First-principles data

## GaSe multilayer of 4 layers stacked AbbA-CaaC-AccA-CbbC, atomic planes listed from the bottom, A/B/C for anions and a/b/c for cations
optB86b-vdW results
remark: not checked against measurements
mean electrostatic potential at layer 2's atoms minus layer 1's (from the bottom): 36.0 mV
mean electrostatic potential at layer 3's atoms minus layer 2's (from the bottom): 0.0 mV
mean electrostatic potential at layer 4's atoms minus layer 3's (from the bottom): -36.0 mV